Computed values

We ran r²SCAN+rVV10 on the etch step (*O)SiF3 + H2O(g) → *OH + SiF3(OH)(g) (H2O breaking the last Si-O back bond; once the site has reacted with 2 HF) on α-quartz SiO2(10-10) with 7.6 vicinal silanols per nm² (1.31 nm² cell) and found that its Si-O distance at the transition state (a bond that the reaction forms) is 1.78 Å, its O-H distance at the transition state (a bond that the reaction forms) is 1.15 Å, its oxygen–hydrogen separation in the transition state for the bond that breaks is 1.29 Å, its silicon–oxygen separation in the transition state for the bond that breaks is 1.84 Å and its lower bound on the imaginary frequency of the transition state is 1013 cm⁻¹.
We ran r²SCAN+rVV10 on the etch step (*N)2SiF2 + H2O(g) → (*N)SiF2(OH) + *NH (H2O breaking the Si-N back bond; once the site has reacted with 1 HF; the site also has a dative bond to *NH2) on β-Si₃N₄(0001) surface with 6.0 F atoms and 6.0 NH groups per nm² (1.50 nm² cell) and found that its Si-O distance at the transition state (a bond that the reaction forms) is 1.83 Å, its N-H distance at the transition state (a bond that the reaction forms) is 1.55 Å, its oxygen–hydrogen separation in the transition state for the bond that breaks is 1.07 Å, its silicon–nitrogen separation in the transition state for the bond that breaks is 2.53 Å and its lower bound on the imaginary frequency of the transition state is 299 cm⁻¹.